Computed values

CsKB2Br8 (No. 147)
functional: r²SCAN with spin–orbit coupling
valence spin splitting: 0.00 meV
valence spin splitting coefficient α: 0.00 eV Å
conduction spin splitting: 0.00 meV
conduction spin splitting coefficient α: 0.00 eV Å

Ba2Ag3In4Al (No. 115)
functional: r2SCAN
interband ε2 (0.5 eV): 82
interband ε2 (0.75 eV): 40
interband ε2 (1 eV): 25
interband ε2 (1.25 eV): 22
interband ε2 (1.5 eV): 19
interband ε2 (2 eV): 13

Nb2VW (No. 225)
functional: r2SCAN
electrons per atom (filled shells, Nb 4d): 4.3
band centre from the Fermi level (filled shells, Nb 4d): -2.10 eV
electrons per atom (filled shells, V 3d): 3.8
band centre from the Fermi level (filled shells, V 3d): -1.53 eV
electrons per atom (filled shells, W 5d): 5.0
band centre from the Fermi level (filled shells, W 5d): -2.04 eV

Lu3AlO6 (No. 148)
functional: r2SCAN
electron mass (in the ab plane): 0.41 m_e
electron mass (along c): 0.42 m_e

Ba8Sb5H (No. 82)
functional: r²SCAN+rVV10
electrons per atom (filled shells, H 1s): 1.6
band centre from the valence band top (filled shells, H 1s): -2.52 eV

Ta4BC2 (No. 63)
functional: r2SCAN
width of hyperbolic range: 0.00 eV
mean interband ε2 from 800 to 2500 nm: 38

Ba3Mg3Ag8 (No. 71)
functional: r2SCAN
formation energy: -0.20 eV/atom

BaSeO4 (No. 14)
functional: r2SCAN
field gradient Vzz (Ba): 6.63 ×10²¹ V/m²
field gradient's asymmetry (Ba): 0.51
quadrupole coupling size (Ba): 37.9 MHz
highest NQR line (Ba): 19.7 MHz
field gradient Vzz (Se): 1.05 ×10²¹ V/m²
field gradient's asymmetry (Se): 0.88